{"compound": "amorphous HfO₂ with 6.7 OH per 100 Å² of surface", "system": "reaction [C4H9S]* + Hf(MeCp)2Me(OMe) → Me* + [C4H9S]Hf(MeCp)2(OMe) (Hf(MeCp)2Me(OMe) = methoxo(methyl)bis(methylcyclopentadienyl)hafnium) at a full inhibitor layer of butanethiol (bound by BuSH + OH* → C4H9S* + H2O; 3.3 per nm²), less one molecule per cell,, 1.19 nm² supercell, gas pressure 10 Pa", "method": "transition-state theory on HSE06-D3(BJ)//r²SCAN+rVV10", "remark": "not checked against measurements; one patch of a glass that a learned potential made; with estimated vibrations", "log k (base 10, k in s⁻¹) for the surface reaction from the adsorbed state at 250 °C": -3.3}
{"compound": "surface step cyclo[CH₂CH₂CH₂CH₂CH]* → cyclo[CH₂CH₂CH₂CHCH]* + H* on the Si-terminated C54-TiSi₂(111) surface", "method": "optB88-vdW//rev-vdW-DF2", "remark": "not checked against measurements", "reaction energy for separately adsorbed reactants and products [eV]": 0.41}
{"compound": "Ti5Si3", "space_group": "P63/mcm", "system": "dissolved Na, rich limits set by the pure elements or spontaneous vacancies, ignoring other compounds", "method": "PBEsol on r²SCAN geometries", "remark": "the same calculation in r2SCAN missed its lab check", "equilibrium E_a for Ti-vacancy-assisted diffusion from the ground-state site, Ti-rich [eV]": 5.58, "equilibrium activation energy for diffusion by the Ti vacancy mechanism, relative to its most stable site (Si-rich limit) [eV]": 4.23}
{"compound": "4H-SiC", "system": "P interstitial defect (Pᵢ), 4H polytype, +3 charge state, defect concentration 1×10²⁰ cm⁻³, free-carrier scattering neglected", "method": "r²SCAN + T-matrix and Boltzmann transport", "remark": "this method missed its lab check on dopants that give free carriers; the defect's scattering is probably a little low", "average rate of phonon scattering by defects at 2 THz [ns⁻¹]": 0.15, "average rate of phonon scattering by defects at 3 THz [ns⁻¹]": 0.81, "average rate of phonon scattering by defects at 4 THz [ns⁻¹]": 2.9, "average rate of phonon scattering by defects at 6 THz [ns⁻¹]": 27, "average rate of phonon scattering by defects at 8 THz [ns⁻¹]": 180, "average rate of phonon scattering by defects at 12 THz [ns⁻¹]": 150}
{"compound": "formation of the COF₂⁺/H⁻ ion pair in electron collisions with free CHF₂O molecules", "system": "parent molecule: difluoromethoxy radical", "method": "ωB97M-V//ωB97X-D3(BJ)", "remark": "not checked against measurements", "thermochemical threshold E_th(0 K) [eV]": 12.26}
{"compound": "wurtzite GaN", "space_group": "P63mc", "system": "interstitial Ti, charge +1, spin 3/2, about C3v symmetry, nucleus: Ti with 6 N at 2.18 to 2.38 Å and 6 Ga at 2.34 to 2.56 Å, part of the defect and with the most spin", "method": "DD-PBE0 on HSE06 geometries", "remark": "transition-metal guests' couplings missed their lab check; the ground state is unsure; much of the isotropic part may be the PAW potential's error; the orbital term is left out, and may be large", "isotropic hyperfine parameter a for ⁴⁷Ti [MHz]": 22.8}
{"compound": "reaction Co(iPr-dad)2(g) + SiH4(g) → CoSi(s) + 2 CH3CH(CH3)NCCHNC(CH3)CH3(g) + 4 H2(g)", "system": "iPr-dad: 1,4-diisopropyl-1,4-diazabutadiene", "method": "RPBE//rev-vdW-DF2", "remark": "this method missed its lab check, putting depositions too far uphill", "electronic energy of reaction [eV]": 1.33, "ΔG_rxn (200 °C, each gas at 1 bar) [eV]": -2.15, "ΔG_rxn (300 °C, each gas at 1 bar) [eV]": -2.75, "ΔG_rxn (400 °C, each gas at 1 bar) [eV]": -3.37}
{"compound": "monoclinic InGaZnO₄", "space_group": "P2/m", "system": "Ir substitutional on Ga (IrGa), Ga/Zn order: rows, defect charge: +1, electron spin S: 1/2, approx. point group: Cs", "method": "HSE06 hybrid DFT", "spin population summed over all Ga atoms [electrons]": 0.02, "spin population summed over all In atoms [electrons]": 0.00, "spin population summed over all Ir atoms [electrons]": 0.65, "spin population summed over all O atoms [electrons]": 0.31, "spin population summed over all Zn atoms [electrons]": 0.01}